Computed values

With r2SCAN with HSE06 band edges, we obtain for antisite gallium on the sulfur sublattice in chalcopyrite AgGaS2 (remark: further charges may be stable) a N_unpaired (q = +3) of 0.00, a N_unpaired (q = +1) of 0.00, a N_unpaired (q = 0) of 1 and a N_unpaired (q = -1) of 0.00. With r2SCAN with HSE06 band edges, we obtain for S on As's site in IrAs3 (Im-3) a N_unpaired (q = 0) of 1 and a N_unpaired (q = -1) of 0.00. With r2SCAN with HSE06 band edges, we obtain for antisite calcium on the uranium sublattice in Ba2CaUO6 (C2/m) a N_unpaired (q = +1) of 1, a N_unpaired (q = 0) of 4, a N_unpaired (q = -1) of 1, a N_unpaired (q = -2) of 0.00, a N_unpaired (q = -3) of 1 and a N_unpaired (q = -4) of 0.00. Calculations on Ta on Si's site in Sr3Ta6Si4O26 (P-62m) with r2SCAN with HSE06 band edges (remark: further charges may be stable) yield a N_unpaired (q = +1) of 0.00 and a N_unpaired (q = 0) of 1. With r2SCAN with HSE06 band edges, we obtain for a vacant barium site in NaBa4Sb3O12 (Im-3m) a N_unpaired (q = +2) of 0.00, a N_unpaired (q = -1) of 1 and a N_unpaired (q = -2) of 0.00. With r2SCAN with HSE06 band edges, we obtain for Mn on Sn's site in Sn2O(CN2) (Pccn) a N_unpaired (q = +1) of 4, a N_unpaired (q = 0) of 5 and a N_unpaired (q = -1) of 4. With r2SCAN+rVV10 with HSE06 band edges, we obtain for Cl on Se's site in CuP2Se (Pbca) (remark: further charges may be stable) a N_unpaired (q = 0) of 1 and a N_unpaired (q = -1) of 0.00. Calculations on Sn on Bi's site in SrBi2O6 (P-31m) with r2SCAN with HSE06 band edges yield a N_unpaired (q = +2) of 1. Calculations on a vacant sulfur site in Cu2HgSiS4 (Pmn21) (2a (0, 0.36, 0.09)) with r2SCAN with HSE06 band edges yield a N_unpaired (q = 0) of 0.00 and a N_unpaired (q = -1) of 1. Calculations on antisite titanium on the magnesium sublattice in double perovskite La2MgTiO6 with r2SCAN with HSE06 band edges yield a N_unpaired (q = +2) of 0.00, a N_unpaired (q = +1) of 1, a N_unpaired (q = 0) of 2 and a N_unpaired (q = -1) of 3. With r2SCAN+rVV10 with HSE06 band edges, we obtain for a europium-for-platinum substitution in 1T-PtS2 (P-3m1) (remark: further charges may be stable) a N_unpaired (q = -2) of 7. Calculations on a vacant copper site in CuInSiS4 (I-4) with r2SCAN with HSE06 band edges (remark: further charges may be stable) yield a N_unpaired (q = 0) of 1 and a N_unpaired (q = -1) of 0.00. Calculations on a bromine-for-sulfur substitution in gudmundite (FeSbS) with r2SCAN with HSE06 band edges yield a N_unpaired (q = +1) of 0.00, a N_unpaired (q = 0) of 1 and a N_unpaired (q = -1) of 0.00. With r2SCAN with HSE06 band edges, we obtain for a chlorine-for-oxygen substitution in wolframite InTaO4 (P2/c) (4g (0.24, 0.12, 0.6)) a N_unpaired (q = +1) of 0.00, a N_unpaired (q = 0) of 1 and a N_unpaired (q = -1) of 0.00. With r2SCAN+rVV10 with HSE06 band edges, we obtain for Li on Ca's site in Ca5MgTe6 (C2/m) (site 2a at 0 0 0) (remark: further charges may be stable) a N_unpaired (q = 0) of 1 and a N_unpaired (q = -1) of 0.00. With r2SCAN+rVV10 with HSE06 band edges, we obtain for a fluorine self-interstitial in SbOF3 (P-1) a N_unpaired (q = +1) of 0.00, a N_unpaired (q = 0) of 1 and a N_unpaired (q = -1) of 0.00. Calculations on a nitrogen-for-sulfur substitution in CuAlSeS (I212121) with r2SCAN with HSE06 band edges (remark: further charges may be stable) yield a N_unpaired (q = 0) of 1 and a N_unpaired (q = -1) of 0.00. Calculations on a chlorine-for-sulfur substitution in δ-GeS2 (I41/acd) (16d site (0, 0.25, 0.01)) with r2SCAN+rVV10 with HSE06 band edges yield a N_unpaired (q = +1) of 0.00, a N_unpaired (q = 0) of 1 and a N_unpaired (q = -1) of 0.00. With r2SCAN+rVV10 with HSE06 band edges, we obtain for a nitrogen-for-oxygen substitution in Sn2(SO4)3 (P-1) (Wyckoff position 2i (0.31, 0.77, 0.03)) a N_unpaired (q = +1) of 0.00, a N_unpaired (q = 0) of 1 and a N_unpaired (q = -1) of 0.00. Calculations on a vacant yttrium site in LuY3O6 (C2) (Wyckoff position 4c at (0.0, 0.28, 0.25)) with r2SCAN with HSE06 band edges yield a N_unpaired (q = +2) of 1, a N_unpaired (q = +1) of 0.00, a N_unpaired (q = 0) of 1, a N_unpaired (q = -1) of 0.00, a N_unpaired (q = -2) of 1 and a N_unpaired (q = -3) of 0.00. Calculations on F on Se's site in SiSe2 (I-42d) with r2SCAN+rVV10 with HSE06 band edges yield a N_unpaired (q = +1) of 0.00, a N_unpaired (q = 0) of 1 and a N_unpaired (q = -1) of 0.00. With r2SCAN with HSE06 band edges, we obtain for an antimony-for-tin substitution in TiSn3O8 (Immm) (2b site (0, 0.5, 0.5)) (remark: further charges may be stable) a N_unpaired (q = +1) of 0.00 and a N_unpaired (q = 0) of 1. Calculations on Y vacancy in M-YTaO4 (C2/c) with r2SCAN with HSE06 band edges yield a N_unpaired (q = -2) of 1 and a N_unpaired (q = -3) of 0.00. Calculations on antisite silver on the cadmium sublattice in AgCd2AlO4 (I-42m) with r2SCAN with HSE06 band edges (remark: further charges may be stable) yield a N_unpaired (q = 0) of 1 and a N_unpaired (q = -1) of 0.00. With r2SCAN+rVV10 with HSE06 band edges, we obtain for a barium-for-cesium substitution in Cs2Ac2ZrSe6 (C2/m) (remark: further charges may be stable) a N_unpaired (q = +1) of 0.00 and a N_unpaired (q = 0) of 1. With r2SCAN+rVV10 with HSE06 band edges, we obtain for a selenium-for-phosphorus substitution in AgP15 (P-1) (Wyckoff position 2i (0.37, 0.55, 0.63)) a N_unpaired (q = +1) of 0.00, a N_unpaired (q = 0) of 1 and a N_unpaired (q = -1) of 0.00. Calculations on a potassium-for-yttrium substitution in C-type Y2O3 (8a (0, 0, 0)) with r2SCAN with HSE06 band edges (remark: further charges may be stable) yield a N_unpaired (q = -1) of 1 and a N_unpaired (q = -2) of 0.00. With r2SCAN+rVV10 with HSE06 band edges, we obtain for a boron-for-germanium substitution in rhombohedral GeTe a N_unpaired (q = +1) of 0.00, a N_unpaired (q = 0) of 1 and a N_unpaired (q = -1) of 0.00. Calculations on a vacant nitrogen site in C10H8Dy2N4O14S (C2/c) (site (0.11, 0.29, 0.11), multiplicity 8, Wyckoff letter f) with r2SCAN+rVV10 with HSE06 band edges yield a N_unpaired (q = +1) of 0.00, a N_unpaired (q = 0) of 1 and a N_unpaired (q = -1) of 0.00. With r2SCAN+rVV10 with HSE06 band edges, we obtain for a fluorine-for-selenium substitution in Rb2CuTaSe4 (Fddd) a N_unpaired (q = +1) of 0.00, a N_unpaired (q = 0) of 1 and a N_unpaired (q = -1) of 0.00. Calculations on a vacant hydrogen site in CsCa(N3)3·H2O (P-1) (Wyckoff position 2i (0.03, 0.54, 0.31)) with r2SCAN with HSE06 band edges (remark: further charges may be stable) yield a N_unpaired (q = 0) of 1 and a N_unpaired (q = -1) of 0.00. Calculations on a vacant sulfur site in K2ThSeS2 (C2/m) with r2SCAN+rVV10 with HSE06 band edges (remark: further charges may be stable) yield a N_unpaired (q = +2) of 0.00, a N_unpaired (q = +1) of 1 and a N_unpaired (q = 0) of 0.00.